formula  symmetry  system  theory  EA [eV]
InGaAl₃P₅(010) surface  No. 44  7.8 Å thick layer  SCAN+rVV10  4.2
KLiTlSb  R3m  (11-20) surface, 7.1 Å film  N12  2.9
Cs₂UO₄(100) surface  No. 139  6.5 Å thick layer  PBEsol  2.6
RbAgC₂(110) surface  No. 123  12.6 Å thick layer  HISS  2.0